DFT results

When the reaction HfCp(NMe2)3 → Hf(C5H5)(NMe2)2* + NMe2* (with further changes of bonds; HfCp(NMe2)3 = (cyclopentadienyl)tris(dimethylamido)hafnium) on Cu2O(100) with 5.6 bridging OH/nm² (model of native copper oxide) (lateral cell area: 1.43 nm²) is calculated with r2SCAN+rVV10, the Hf-O distance at the transition state (a bond that the reaction forms) is 2.08 Å, the N-Cu distance at the transition state (a bond that the reaction forms) is 1.90 Å, the Hf-N distance at the transition state (a bond that the reaction breaks) is 2.95 Å and the lower bound on the transition state's imaginary frequency is 50 cm-1.